Simulation summary

- C15H10BrClO3 (P-1): r²SCAN+rVV10 CBM effective mass 8.90 m₀
- ZrAs2O7 (Pnnm): r²SCAN CBM effective mass 0.53 m₀
- C14H14BrNO (P-1): r²SCAN+rVV10 CBM effective mass 8.40 m₀
- C18H22CuN4O8S2 (P-1): r²SCAN+rVV10 CBM effective mass 3.20 m₀
- cesium chromium uranium selenide (Cs2Cr2USe6) (C2/m): r²SCAN+rVV10 CBM effective mass 1.50 m₀
- AcIn2PuTe4 (P2/m): r²SCAN+rVV10 CBM effective mass 11.00 m₀
- C20H20Br4I2N4 (P-1): r²SCAN+rVV10 CBM effective mass 2.70 m₀
- Na2Rb3I3Cl2 (I4/mmm): r²SCAN+rVV10 CBM effective mass 0.37 m₀
- Sn4GeS6 (Cc): r²SCAN+rVV10 CBM effective mass 0.88 m₀
- RbCaBr2F (P4/mmm): r²SCAN+rVV10 CBM effective mass 0.38 m₀
- francium silver gold sulfide (FrAgAu2S2) (C2/m): r²SCAN+rVV10 CBM effective mass 0.35 m₀
- Y2VO8As (I-4m2): r²SCAN CBM effective mass 2.50 m₀
- strontium gallium telluride (SrGa2Te4) (I422): r²SCAN+rVV10 CBM effective mass 0.22 m₀
- calcium tantalum oxide (Ca2Ta2O7) (P21): r²SCAN CBM effective mass 1.50 m₀
- ZnTeO4 (Pbcn): r²SCAN CBM effective mass 0.38 m₀
- Ba2PdIrO6 (C2/m): r²SCAN CBM effective mass 19.00 m₀